DFT results

We ran r2SCAN+rVV10 on a neutral Co-on-Ru antisite (site 1 of 4) in Ru7CoAl8 in Cmmm (32-atom cell) and found that its N(E) within ~0.4 eV of E_F is 0.686 states/eV per atom. We ran DFT (PBEsol) on a Te substitutional on Se (Te_Se) (site 1 of 3) in La₆BiSe₅ in C2/m, #12 (1 out of 15) and found that its N(E) within ~0.4 eV of E_F is 0.585 states/eV per atom. We ran DFT (PBEsol) on a neutral Sr vacancy (V_Sr) (site 2 of 3) in Sr₃Mn₂FeO₉ in P3m1, #156 (simulation box of 45 atoms) and found that its N(E) within ~0.4 eV of E_F is 0.326 states/eV per atom, its spin polarization around the Fermi energy is 19.82 %, its total magnetization of the cell is 10 μB and its largest single-site spin moment (m_max) is 2.413 μB. We ran N12 on Ge substituting for Sn in Ni2SnAs in Pmmn (1 in 8) and found that its N(E) within ~0.4 eV of E_F is 0.497 states/eV per atom. When W₄Mo₃ in C2/m, #12 is calculated with TM, the N(E) within ~0.4 eV of E_F is 0.524 states/eV per atom. When Mg₇Sc in Fm-3m, #225 is calculated with r2SCAN meta-GGA, the N(E) within ~0.4 eV of E_F is 0.684 states/eV per atom. When ZrMoS₂Te₂ in P3m1, #156 is calculated with r2SCAN-L, the N(E) within ~0.4 eV of E_F is 0.396 states/eV per atom. When In₃AsS₂ in Immm, #71 is calculated with HISS, the N(E) within ~0.4 eV of E_F is 0.207 states/eV per atom. When Sb substituting for Ge in Zr4Ni7Ge6 in Im-3m (1 in 12) is calculated with DFT-LDA, the N(E) within ~0.4 eV of E_F is 0.771 states/eV per atom. We ran r2SCAN+rVV10 on a neutral Co vacancy (V_Co) (next to 12 Co) in Co₇Cu in Fm-3m, #225 (simulation box of 32 atoms) and found that its N(E) within ~0.4 eV of E_F is 0.845 states/eV per atom, its spin polarization around the Fermi energy is -71.19 % and its largest single-site spin moment (m_max) is 1.979 μB. We ran AM05 on Y10Sn3As3 in P-62m and found that its N(E) within ~0.4 eV of E_F is 0.750 states/eV per atom. When NbWMo₂Se₈ in Imm2, #44 is calculated with rVV10, the N(E) within ~0.4 eV of E_F is 0.316 states/eV per atom. We ran DFT (PBEsol) on a neutral Nb vacancy (site 3 of 5) in Nb8As3P5 in Cmm2 (32-atom cell) and found that its N(E) within ~0.4 eV of E_F is 0.441 states/eV per atom. When LaNiRuAl₂ in P4/nmm, #129 is calculated with r2SCAN meta-GGA, the N(E) within ~0.4 eV of E_F is 0.655 states/eV per atom. When Fe substituting for Cu (site 2 of 2) in Ni2Ag2Cu2Al9 in P3m1 (1 in 6) is calculated with r2SCAN+rVV10, the N(E) within ~0.4 eV of E_F is 0.213 states/eV per atom. We ran DFT (PBEsol) on the (11-20) face of Sc₂SeS in P6₃/mmc, #194 (3.7 Å thick film) and found that its N(E) within ~0.4 eV of E_F is 0.686 states/eV per atom. We ran HSE06 hybrid DFT on a Mn substitutional on W (Mn_W) (6-fold site) in Zr₃W₃Al₂C₄ in P-3m1, #164 (1 out of 12) and found that its N(E) within ~0.4 eV of E_F is 0.272 states/eV per atom, its spin polarization around the Fermi energy is 2.01 %, its total magnetization of the cell is 2.055 μB and its largest single-site spin moment (m_max) is 3.309 μB. When a Sn substitutional on Ge (Sn_Ge) in La₅Rh₂Ge in Fmmm, #69 (1 out of 4) is calculated with r2SCAN meta-GGA, the N(E) within ~0.4 eV of E_F is 0.867 states/eV per atom. When a neutral Rh-on-Zn antisite in NbRhPtZn in I-4m2 (32-atom cell) is calculated with r2SCAN meta-GGA, the N(E) within ~0.4 eV of E_F is 0.422 states/eV per atom. We ran r2SCAN meta-GGA on a Cr substitutional on Co (Cr_Co) in Co₃NiAs₃S₅ in R3, #146 (1 out of 6) and found that its N(E) within ~0.4 eV of E_F is 0.416 states/eV per atom. When a neutral Pt vacancy (V_Pt) (next to 2 Mn and 10 Pt) in MnPt₈ in I4/mmm, #139 (simulation box of 27 atoms) is calculated with DFT (PBEsol), the N(E) within ~0.4 eV of E_F is 1.117 states/eV per atom, the spin polarization around the Fermi energy is 25.25 %, the total magnetization of the cell is 11.66 μB and the largest single-site spin moment (m_max) is 3.617 μB. We ran DFT-LDA on a neutral Sn-on-Ge antisite defect (Sn_Ge) (site 2 of 2) in Sn₅Ge₂Si₃ in Imm2, #44 (simulation box of 30 atoms) and found that its N(E) within ~0.4 eV of E_F is 0.115 states/eV per atom. When a neutral Zr interstitial (Zrᵢ) in Y₂ZrP₃ in I4/mmm, #139 (simulation box of 30 atoms) is calculated with HSE06 hybrid DFT (remark: doubtful: the average over energy may be far from the value at the Fermi level itself, and can even change the other way), the N(E) within ~0.4 eV of E_F is 0.249 states/eV per atom. When Pt₂SeS₂Te in P1, #1 is calculated with BEEF-vdW, the N(E) within ~0.4 eV of E_F is 0.252 states/eV per atom.